DFT results

Ag2SnTeS2 (Imm2) was studied in HSE, where its theoretical lowest direct bandgap equals 0.94 eV.

O4VW (C2/m, No. 12) was studied in r2SCAN+U (remark: without scattering by spins), where its κ_ph,a (300 K, r2SCAN+U BTE) equals 6.62 W/m-K, its lattice thermal conductivity along the b axis at 300 K (BTE, r2SCAN+U) equals 10.22 W/m-K, its κ_L along c at 300 K (r2SCAN+U, phonon BTE) equals 7.46 W/m-K, its largest eigenvalue of κ_lat (r2SCAN+U, phonon BTE, T = 300 K) equals 10.22 W/m-K and its average κ_L at 300 K without isotope scattering (r2SCAN+U, phonon BTE) equals 8.13 W/m-K.

Within r²SCAN, Nd3NiTe (P2_1/m, No. 11) is found to have a mass density of 7.15 g cm⁻³, a decomposition energy ΔE_d (compound minus competing phases) of 31 meV atom⁻¹ and a DOS at the Fermi level of 0.94 per eV per atom.

Within r²SCAN, FeSi-type GaPt is found to have a G of 62 GPa and a Young's modulus (Y) of 168 GPa.